First-principles data

ZnFeO(PO₄) (Cc, monoclinic) by r2SCAN+U and HSE06 => centre of the most intense infrared absorption band 643 1/cm, integrated IR intensity (strongest peak) 1147 km/mol, total infrared absorption intensity 7109 km/mol, ωLO,max 1144 1/cm
Na4SnSe4 (P-421c) by r2SCAN+rVV10 and r2SCAN => centre of the most intense infrared absorption band 194 1/cm, integrated IR intensity (strongest peak) 218 km/mol, total infrared absorption intensity 1339 km/mol, ωLO,max 253 1/cm
CsDyCdSe₃ (Cmcm, orthorhombic) by r2SCAN+rVV10 and r2SCAN => centre of the most intense infrared absorption band 113 1/cm, integrated IR intensity (strongest peak) 332 km/mol, total infrared absorption intensity 937 km/mol, ωLO,max 222 1/cm
sodium metaphosphate (NaPO₃) (P1̄, triclinic) by r²SCAN => centre of the most intense infrared absorption band 857 1/cm, integrated IR intensity (strongest peak) 598 km/mol, total infrared absorption intensity 2715 km/mol, ωLO,max 1345 1/cm
NdTiO3 (Pnma) by r2SCAN+U and HSE06 => centre of the most intense infrared absorption band 350 1/cm, integrated IR intensity (strongest peak) 884 km/mol, total infrared absorption intensity 5180 km/mol, ωLO,max 681 1/cm
HoNiBi (F-43m) by r²SCAN => centre of the most intense infrared absorption band 168 1/cm, integrated IR intensity (strongest peak) 289 km/mol, total infrared absorption intensity 306 km/mol, ωLO,max 179 1/cm
ScAlV₂O₆ (P1, triclinic) by r2SCAN+U and HSE06 => centre of the most intense infrared absorption band 477 1/cm, integrated IR intensity (strongest peak) 1726 km/mol, total infrared absorption intensity 10143 km/mol, ωLO,max 776 1/cm
HoMoO₄Br (P1̄, triclinic) by r²SCAN => centre of the most intense infrared absorption band 731 1/cm, integrated IR intensity (strongest peak) 1420 km/mol, total infrared absorption intensity 5604 km/mol, ωLO,max 981 1/cm
Hf₂ZrPt₄Sb₄ (I4̄2m, tetragonal) by r²SCAN => centre of the most intense infrared absorption band 165 1/cm, integrated IR intensity (strongest peak) 557 km/mol, total infrared absorption intensity 1149 km/mol, ωLO,max 224 1/cm
LiLa₄AuO₈ (Cmmm, orthorhombic) by r²SCAN => centre of the most intense infrared absorption band 278 1/cm, integrated IR intensity (strongest peak) 2829 km/mol, total infrared absorption intensity 11138 km/mol, ωLO,max 624 1/cm
Cu₂CdGeSe₂S₂ (Fmm2, orthorhombic) by r²SCAN => centre of the most intense infrared absorption band 338 1/cm, integrated IR intensity (strongest peak) 328 km/mol, total infrared absorption intensity 1497 km/mol, ωLO,max 356 1/cm
Ba₂Ti₆O₁₁N₂ (Cm, monoclinic) by r²SCAN => centre of the most intense infrared absorption band 212 1/cm, integrated IR intensity (strongest peak) 4867 km/mol, total infrared absorption intensity 39856 km/mol, ωLO,max 884 1/cm
MnWF₆ (R3̄, rhombohedral) by r2SCAN+U and HSE06 => centre of the most intense infrared absorption band 494 1/cm, integrated IR intensity (strongest peak) 1138 km/mol, total infrared absorption intensity 2436 km/mol, ωLO,max 630 1/cm
LaCuW₂O₈ (P1̄, triclinic) by r²SCAN => centre of the most intense infrared absorption band 589 1/cm, integrated IR intensity (strongest peak) 1455 km/mol, total infrared absorption intensity 10594 km/mol, ωLO,max 953 1/cm
Na₂BSO₄F₃ (P1̄, triclinic) by r²SCAN => centre of the most intense infrared absorption band 925 1/cm, integrated IR intensity (strongest peak) 758 km/mol, total infrared absorption intensity 4755 km/mol, ωLO,max 1291 1/cm
Zr₃SnO₈ (P4̄3m, cubic) by r²SCAN => centre of the most intense infrared absorption band 432 1/cm, integrated IR intensity (strongest peak) 3783 km/mol, total infrared absorption intensity 13199 km/mol, ωLO,max 728 1/cm
lithium nitride hydride (Li₄NH) (I4₁/a, tetragonal) by r²SCAN => centre of the most intense infrared absorption band 860 1/cm, integrated IR intensity (strongest peak) 1847 km/mol, total infrared absorption intensity 5180 km/mol, ωLO,max 977 1/cm
CuMoO3F2 (P21/m) by r2SCAN and HSE06 => centre of the most intense infrared absorption band 555 1/cm, integrated IR intensity (strongest peak) 2298 km/mol, total infrared absorption intensity 7872 km/mol, ωLO,max 1020 1/cm
V₂MoSe₄S₂ (P3m1, trigonal) by r2SCAN+U+rVV10 and PBEsol+U => centre of the most intense infrared absorption band 357 1/cm, integrated IR intensity (strongest peak) 45.8 km/mol, total infrared absorption intensity 55.2 km/mol, ωLO,max 454 1/cm
Y₂MnF₈ (C2/m, monoclinic) by r2SCAN+U and HSE06 => centre of the most intense infrared absorption band 231 1/cm, integrated IR intensity (strongest peak) 951 km/mol, total infrared absorption intensity 3259 km/mol, ωLO,max 530 1/cm
Mg3TeO6 (R-3) by r²SCAN => centre of the most intense infrared absorption band 429 1/cm, integrated IR intensity (strongest peak) 1361 km/mol, total infrared absorption intensity 6020 km/mol, ωLO,max 802 1/cm
thio-LISICON Li₄GeS₄ by r²SCAN => centre of the most intense infrared absorption band 326 1/cm, integrated IR intensity (strongest peak) 499 km/mol, total infrared absorption intensity 3465 km/mol, ωLO,max 487 1/cm
BiNiO(AsO₄) (P1̄, triclinic) by r2SCAN+U and HSE06 => centre of the most intense infrared absorption band 788 1/cm, integrated IR intensity (strongest peak) 891 km/mol, total infrared absorption intensity 5506 km/mol, ωLO,max 886 1/cm
Bi₂Ge₂Te₅ (R3m, rhombohedral) by r2SCAN+rVV10 and r2SCAN => centre of the most intense infrared absorption band 78 1/cm, integrated IR intensity (strongest peak) 1958 km/mol, total infrared absorption intensity 3370 km/mol, ωLO,max 182 1/cm